Computed values

amorphous SiO₂ with 4.1×10¹⁴ OH/cm², dicobalt hexacarbonyl tert-butylacetylene adsorbed, A = 1.45 nm² per cell by transition-state theory on ωB97M-V//r2SCAN+rVV10 (remark: not checked against measurements; its electronic state is in doubt; one patch of a glass that a learned potential made; the slab has a lower form) -> Arrhenius activation energy of molecular desorption (250 °C) 1.04 eV, log10 of the rate constant of molecular desorption in s⁻¹ (150 °C) 7.1, log10 of the rate constant of molecular desorption in s⁻¹ (250 °C) 9.5, log10 of the rate constant of molecular desorption in s⁻¹ (350 °C) 11.1, log10 of the rate constant of molecular desorption in s⁻¹ (450 °C) 12.2